First-principles data

[DFT-r2SCAN] orthorhombic vanadium gold nitride V3AuN in Imma: Drude plasma frequency = 2.65 eV, RMS Fermi velocity = 2.49 ×10⁵ m/s, ρ0λ product = 18.5 ×10⁻¹⁶ Ω m², smallest principal plasma frequency = 1.67 eV, highest plasma frequency ωp in any direction = 3.04 eV, product of resistivity and electron mean free path along the most favourable axis = 14.0 ×10⁻¹⁶ Ω m²
[DFT-r2SCAN] hexagonal Cr3Fe3SiAs2 in P-62m: magnetic moment = 0.00 μB/atom